{"compound": "α-cristobalite SiO2(101) with 4.9 single silanols per nm²", "system": "reaction O-AlMe2* + Me2NNH2 → O-AlMe(NHNMe2)* + CH4 (co-reactant's ligand exchange; following O-H* + AlMe3 → O-AlMe2* + CH4; the grafted Al is bonded to one O and one OH of the surface), 1.63 nm² cell", "method": "r²SCAN+rVV10", "remark": "charges from the smooth valence density", "QTAIM charge on the reacting O atom at the transition state [e]": -1.49, "QTAIM charge on the reacting Al atom at the transition state [e]": 2.38, "QTAIM charge on the reacting C atom at the transition state [e]": -0.67, "QTAIM charge on the reacting N atom at the transition state [e]": -1.12}
{"compound": "bare (110) facet of IrO2", "system": "etch step *Ir + *OH + HF(g) → *Ir-F + H2O(g) (HF turning OH into H2O; once the site has reacted with 1 HF), lateral cell area of 1.20 nm²", "method": "r²SCAN+rVV10", "remark": "the saddle covers only part of the step", "net Bader charge on the reacting O atom at the saddle point [e]": -1.18, "net Bader charge on the reacting F atom at the saddle point [e]": -0.66, "net Bader charge on the reacting H atom at the saddle point [e]": 0.69}